{"formula": "bare TiN(100)", "case": "reaction CCTBA → Co2(CO)5(C6H10)* + CO* (CCTBA = dicobalt hexacarbonyl tert-butylacetylene) at a full inhibitor layer of aniline (bound by aniline → C6H6N* + ½ H2; 4.5 per nm²), less one molecule per cell,, 1.78 nm² cell", "xc": "r²SCAN+rVV10", "Co–C distance between the reacting atoms in the transition state [Å]": 2.70, "Co–Ti distance between the reacting atoms in the transition state [Å]": 3.25, "C–Ti distance between the reacting atoms in the transition state [Å]": 2.19}
{"formula": "pristine W(110)", "case": "reaction Mo(MeCp)(CO)2(NO) → Mo(MeCp)(CO)2(NO)* (between the inhibitors; Mo(MeCp)(CO)2(NO) = dicarbonyl(methylcyclopentadienyl)(nitrosyl)molybdenum) at a full inhibitor layer of butanethiol (bound by BuSH → C4H9S* + ½ H2; 6.1 per nm²), less one molecule per cell,, 10 Pa gas pressure, 1.48 nm² cell", "xc": "transition-state theory on r²SCAN+rVV10", "remark": "not checked against measurements; from a constrained structure, not a true saddle; the reference layer relaxed to a lower form; the top may be a constrained point on the way into the layer; with estimated vibrations", "Arrhenius activation energy referenced to the adsorbed state at 250 °C [eV]": 1.31, "log10(ν / s⁻¹) of the reaction out of the adsorbed state at 250 °C": 12.1, "log10 of the forward rate constant from the adsorbed state (s⁻¹) at 250 °C": -0.5, "log10 of the reverse rate constant in s⁻¹ at 250 °C": -14.6, "log10 of the fraction of impinging molecules that react at 250 °C": -13.2}
{"formula": "OH/H2O-terminated GaN(0001), with OH on 3/4 and H2O on 1/4 of the topmost Ga atoms", "case": "inhibitor layer of aniline (bound by aniline + OH* → C6H6N* + H2O), slab cell with a surface area of 1.05 nm²", "xc": "ωB97M-V//r²SCAN+rVV10", "remark": "r2SCAN+rVV10 missed its lab check on layers' densities and losses; sensitive to the site; some protons have moved; the slab has a lower form; this layer may not form", "saturated surface coverage, with filling stopped when sites run out or the energy gain per further molecule is more than 0.5 eV below that of the first [molecules per nm²]": 2.9}
{"formula": "pristine Cu(111)", "case": "reaction Ru(tmm)(CO)3 → Ru(tmm)(CO)2* + CO* (Ru(tmm)(CO)3 = tricarbonyl(trimethylenemethane)ruthenium) at a full inhibitor layer of iodoethane (bound by EtI → C2H5* + I*; 2.7 per nm²), less one molecule per cell,, 10 Pa gas pressure, 1.48 nm² cell", "xc": "transition-state theory on optB88-vdW//r²SCAN+rVV10", "remark": "not checked against measurements; the inhibitors move aside, over an unknown barrier; with estimated vibrations", "log10 of the forward rate constant from the adsorbed state (s⁻¹) at 250 °C": 6.9, "log10 of the reverse rate constant in s⁻¹ at 250 °C": 6.4, "log10(r_fwd / s⁻¹) per site at 250 °C, reverse reaction neglected": 0.5}
{"formula": "hydroxylated monoclinic ZrO2(-111) with 4.5 bridging OH nm⁻²", "case": "reaction O-H* + MoO2(acac)2 → O-MoO(OH)(acac)2* (MoO2(acac)2 = bis(acetylacetonato)dioxomolybdenum), slab cell with a surface area of 1.33 nm²", "xc": "ωB97M-V//r²SCAN+rVV10", "remark": "r2SCAN+rVV10 missed its lab check on barriers; crowded by its periodic images; includes a rearrangement of the surface", "barrier height measured from the adsorbed state [eV]": 1.70}
{"formula": "β-Si3N4(0001) with 6.0 OH and 6.0 NH per nm², carrying the product of O-H* + Ru(dmpd)2 → O-Ru(dmpd)* + Hdmpd", "case": "reaction Ru(dmpd)* + H2 → RuH(dmpd)* + H* (with that H on an atom that held the fragment), 10 Pa gas pressure, 1.50 nm² cell", "xc": "transition-state theory on HSE06-D3(BJ)//r²SCAN+rVV10", "remark": "not checked against measurements; the precursor's own reaction is doubtful; the product can fall back, so it assumes a further step that takes 1 s; the slab has a lower form", "log10 of the net rate per site in s⁻¹ at 150 °C, ignoring competing reactions": -12.3, "log10 of the net rate per site in s⁻¹ at 250 °C, ignoring competing reactions": -12.0, "log10 of the net rate per site in s⁻¹ at 350 °C, ignoring competing reactions": -11.9, "log10 of the net rate per site in s⁻¹ at 450 °C, ignoring competing reactions": -11.7}
{"formula": "model Ru native oxide: disordered RuO2 overlayer on Ru(0001), 3.8 OH per nm²", "case": "reaction O-H* + Hf(NMe2)4 → O-Hf(NMe2)3* + HNMe2 (Hf(NMe2)4 = tetrakis(dimethylamido)hafnium) at a full inhibitor layer of bis(dimethylamino)dimethylsilane (bound by SiMe2(NMe2)2 + H* → SiC4H12N* + C2H7N; 1.9 per nm²), slab cell with a surface area of 1.57 nm²", "xc": "optB88-vdW//r²SCAN+rVV10", "remark": "not checked against measurements; its electronic state is in doubt; one patch of a glass that a learned potential made; the top may be a constrained point on the way into the layer", "ΔE‡ relative to the separated reactants [eV]": -0.24, "ΔE‡ shift of the TS level by the inhibitor (inhibited − uninhibited, best site on each) [eV]": 2.98}
{"formula": "bare Ru(10-10)", "case": "reaction Ru(EtCp)2 → Ru(EtCp)* + EtCp* (Ru(EtCp)2 = bis(ethylcyclopentadienyl)ruthenium), 0.92 nm² cell", "xc": "r²SCAN+rVV10", "remark": "crowded by its periodic images; r2SCAN+rVV10's magnetism here may be an artefact; the saddle may be that of another motion", "smallest of the 5 scissile ruthenium–carbon bond distances at the transition state [Å]": 3.24, "longest of the 5 scissile Ru–C bond lengths in the TS geometry [Å]": 5.44, "minimum possible magnitude of the transition state's imaginary frequency [1/cm]": 35}
{"formula": "hydroxylated rutile SnO2(110), with 4.7 terminal OH and 4.7 bridging OH per nm²", "case": "MoCl5 adsorbed on a full inhibitor layer of (dimethylamino)trimethylsilane (bound by SiMe3(NMe2) + H* → SiC3H9* + C2H7N; 2.3 per nm²), less one molecule per cell,, 1.29 nm² cell", "xc": "rev-vdW-DF2//r²SCAN+rVV10", "remark": "not checked against measurements; sensitive to the slab's thickness", "molecular ΔE_ads (negative for binding) [eV]": -1.13}
{"formula": "a-Al2O3 slab with 7.2 surface OH per nm²", "case": "reaction O-H* + SiHCl3 → O-SiCl3* + H2, 10 Pa gas pressure, 1.11 nm² cell", "xc": "transition-state theory on rev-vdW-DF2//r²SCAN+rVV10", "remark": "this method missed its lab check on sticking probabilities; a higher saddle may lie on the way; includes a surface proton's move; one patch of a glass that a learned potential made; other bonds change too; the slab has a lower form", "log10 of the forward rate constant from the adsorbed state (s⁻¹) at 250 °C": 6.9}
{"formula": "clean (100)-oriented TiC surface", "case": "bis(ethylcyclopentadienyl)ruthenium adsorbed, slab cell with a surface area of 1.21 nm²", "xc": "transition-state theory on optB88-vdW//r²SCAN+rVV10", "remark": "not checked against measurements", "Arrhenius parameter Ea of molecular desorption at 250 °C [eV]": 0.97, "common logarithm of k_des in s⁻¹ for the molecularly adsorbed species leaving intact at 150 °C": 6.3, "common logarithm of k_des in s⁻¹ for the molecularly adsorbed species leaving intact at 250 °C": 8.5, "common logarithm of k_des in s⁻¹ for the molecularly adsorbed species leaving intact at 350 °C": 10.0, "common logarithm of k_des in s⁻¹ for the molecularly adsorbed species leaving intact at 450 °C": 11.0}
{"formula": "bare cubic TaN(100), distorted", "case": "reaction aniline → NHPh* + H* (by N-H scission, with the H going to the surface's N), 10 Pa gas pressure, 1.54 nm² cell", "xc": "transition-state theory on rev-vdW-DF2//r²SCAN+rVV10", "remark": "this method missed its lab check on sticking probabilities; a structure isn't fully relaxed; its electronic state is in doubt; the ideal slab's distortion is peculiar to this cell; the product can fall back, so it assumes a further step that takes 1 s; with estimated vibrations", "log10 of the net rate per site in s⁻¹ at 150 °C, ignoring competing reactions": -5.3, "log10 of the net rate per site in s⁻¹ at 250 °C, ignoring competing reactions": -4.2, "log10 of the net rate per site in s⁻¹ at 350 °C, ignoring competing reactions": -3.4, "log10 of the net rate per site in s⁻¹ at 450 °C, ignoring competing reactions": -3.1}
{"formula": "pristine Mo(110)", "case": "reaction C2H5O* → C2H4 + OH* at a full inhibitor layer of ethanol (bound by EtOH → C2H5O* + ½ H2; 5.9 per nm²), slab cell with a surface area of 1.54 nm²", "xc": "r²SCAN+rVV10", "remark": "the reference surface relaxed to a lower form", "interatomic distance across the newly formed H–O bond in the relaxed product [Å]": 0.96}
{"formula": "amorphous Si2N2O (1.7 NH2/nm², 3.4 OH/nm², 3.4 NH/nm²)", "case": "reaction O-H* + Ru(EtCp)2 → O-Ru(EtCp)* + EtCpH (Ru(EtCp)2 = bis(ethylcyclopentadienyl)ruthenium) at a full inhibitor layer of (dimethylamino)trimethylsilane (bound by SiMe3(NMe2) + H* → SiC3H9* + C2H7N; 2.5 per nm²), slab cell with a surface area of 1.18 nm²", "xc": "ωB97M-V//r²SCAN+rVV10", "remark": "not checked against measurements; from a constrained structure, not a true saddle; its edge-sharing tetrahedra may be unusually reactive; one patch of a glass that a learned potential made; the slab has a lower form", "ΔE‡ relative to the separated reactants [eV]": 4.20, "barrier height measured from the adsorbed state [eV]": 4.99, "ΔE‡ shift of the TS level by the inhibitor (inhibited − uninhibited, best site on each) [eV]": 2.76}
{"formula": "a-HfO2 slab with 6.7 surface OH per nm²", "case": "reaction O-H* + HfCpCl3 → O-HfCl3* + CpH (HfCpCl3 = trichloro(cyclopentadienyl)hafnium) at a full inhibitor layer of acetic acid (bound by AcOH + OH* → C2H3O2* + H2O; 6.7 per nm²), less one molecule per cell,, 10 Pa gas pressure, 1.19 nm² cell", "xc": "transition-state theory on r²SCAN+rVV10", "remark": "not checked against measurements; a lower path may exist; a surface atom is drawn up, over an unknown barrier; an unconfirmed saddle; one patch of a glass that a learned potential made; the top may be a constrained point on the way into the layer; with estimated vibrations", "log10 of the net rate per site in s⁻¹ at 150 °C, ignoring competing reactions": -10.4, "log10 of the net rate per site in s⁻¹ at 250 °C, ignoring competing reactions": -8.7, "log10 of the net rate per site in s⁻¹ at 350 °C, ignoring competing reactions": -7.6}
{"formula": "hydroxylated (0001) face of hexagonal wurtzite ZnO with OH in bridging positions at 5.6 groups per nm²", "case": "reaction Mo(CO)6 → Mo(CO)5* + CO, slab cell with a surface area of 1.08 nm²", "xc": "r²SCAN+rVV10", "remark": "this method missed its lab check on barriers; the polar slab has an unscreened field", "barrier height measured from the adsorbed state [eV]": 0.92, "ΔE‡ relative to the separated reactants [eV]": 0.33}
{"formula": "w-CoO(0001) with a bridging OH density of 5.7 × 10¹⁴ cm⁻² (Co native oxide model)", "case": "reaction Ru(tmm)(CO)3 → C7H5O3Ru* + H* (by C-H scission, and then H2O leaves to the gas; Ru(tmm)(CO)3 = tricarbonyl(trimethylenemethane)ruthenium) at a full inhibitor layer of (dimethylamino)trimethylsilane (bound by SiMe3(NMe2) + H* → SiC3H9* + C2H7N; 2.8 per nm²), less one molecule per cell,, 10 Pa gas pressure, 1.40 nm² cell", "xc": "transition-state theory on r²SCAN+rVV10", "remark": "not checked against measurements; with estimated vibrations", "log10 of the net rate per site in s⁻¹ at 150 °C, ignoring competing reactions": -7.3, "log10 of the net rate per site in s⁻¹ at 250 °C, ignoring competing reactions": -5.5, "log10 of the net rate per site in s⁻¹ at 350 °C, ignoring competing reactions": -4.6}
{"formula": "SiOCH, modeled as methylated amorphous SiO2 with 2.8 Si-CH3 and 1.4 OH per nm²", "case": "reaction O-H* + Ir(MeCp)(chd) → O-Ir(MeCp)(chd·H)* (Ir(MeCp)(chd) = (1,3-cyclohexadiene)(methylcyclopentadienyl)iridium), slab cell with a surface area of 1.45 nm²", "xc": "r²SCAN+rVV10", "remark": "one patch of a glass that a learned potential made; the slab may have a lower form", "dTS(H–C) of the bond formed in the reaction [Å]": 1.14, "dTS(Ir–O) of the bond formed in the reaction [Å]": 2.80, "dTS(O–H) of the bond cleaved in the reaction [Å]": 1.80, "minimum possible magnitude of the transition state's imaginary frequency [1/cm]": 99}
{"formula": "bare Co(0001)", "case": "reaction HfCl4 → HfCl3* + Cl* at a full inhibitor layer of ethanol (bound by EtOH → C2H5O* + ½ H2; 5.4 per nm²), less one molecule per cell,, 1.47 nm² cell, gas at 10 Pa", "xc": "transition-state theory on rev-vdW-DF2//r²SCAN+rVV10", "remark": "not checked against measurements; from a constrained structure, not a true saddle; the inhibitors move aside, over an unknown barrier; the reference layer relaxed to a lower form; the top may be a constrained point on the way into the layer; with estimated vibrations", "log10 of the forward rate constant from the adsorbed state (s⁻¹) at 250 °C": 7.8}
{"formula": "dimerized Si(100)-(2×1) slab bearing one OH per dimer along one side of the row and one H per dimer along the other", "case": "reaction Si-H* + MoCl5 → Si-MoCl4* + HCl, slab cell with a surface area of 1.18 nm²", "xc": "rev-vdW-DF2//r²SCAN+rVV10", "remark": "not checked against measurements", "energy of the adsorbed products relative to the separated reactants [eV]": -0.33, "reaction energy including product desorption, relative to the separated reactants [eV]": -0.42}
{"formula": "pristine Ta(110)", "case": "reaction Ru(EtCp)2 → C14H17Ru* + H* (by C-H scission; Ru(EtCp)2 = bis(ethylcyclopentadienyl)ruthenium), 10 Pa gas pressure, 1.23 nm² cell", "xc": "transition-state theory on rev-vdW-DF2//r²SCAN+rVV10", "remark": "this method missed its lab check on sticking probabilities; the adsorbed molecule has a nearly broken bond; with estimated vibrations", "Arrhenius activation energy referenced to the adsorbed state at 250 °C [eV]": 0.83, "log10 of the forward rate constant from the adsorbed state (s⁻¹) at 250 °C": 6.1}
{"formula": "amorphous MoO3 with 4.1 OH per nm² (a model of molybdenum's native oxide)", "case": "H2 adsorbed on a full inhibitor layer of 3-hexyne (bound by hexyne + H* → C6H11*; 2.7 per nm²), 1.46 nm² cell, gas at 10 Pa", "xc": "transition-state theory on HSE06-D3(BJ)//r²SCAN+rVV10", "remark": "r2SCAN+rVV10 missed its lab check on layers' densities and losses; one patch of a glass that a learned potential made", "log10(equilibrium coverage) of the molecularly adsorbed species at 250 °C, as a fraction of sites and with reactions neglected": -8.3}
{"formula": "hydroxylated hexagonal La2O3(0001) slab with a surface OH concentration of 10.0 nm⁻²", "case": "tetrakis(dimethylamido)hafnium adsorbed on a full inhibitor layer of aniline (bound by aniline + OH* → C6H6N* + H2O; 3.3 per nm²), less one molecule per cell,, slab cell with a surface area of 1.20 nm²", "xc": "r²SCAN+rVV10", "remark": "the slab has a lower form; the surface has many forms, and lower ones may exist", "shortest H_mol···H_surf contact [Å]": 2.08, "Δz of the precursor's Hf from the undisturbed layer's top heavy atom, positive above it [Å]": 1.8, "net Bader charge of the adsorbed molecule [e]": 0.00}
{"formula": "SiC (4H polytype, (0001) surface, one H bound to each top Si)", "case": "reaction Si-H* + Hf(NEtMe)4 → Si-Hf(NEtMe)3* + HNEtMe (Hf(NEtMe)4 = tetrakis(ethylmethylamido)hafnium), slab cell with a surface area of 1.56 nm²", "xc": "HSE06-D3(BJ)//r²SCAN+rVV10", "remark": "not checked against measurements; on the hexagonally stacked one of this polytype's two terraces", "energy of the adsorbed products relative to the separated reactants [eV]": -0.25, "reaction energy including product desorption, relative to the separated reactants [eV]": 0.26, "E(separated products) − E(separated reactants), with the surface annealed [eV]": -0.11, "gaseous product desorption energy [eV]": 0.50}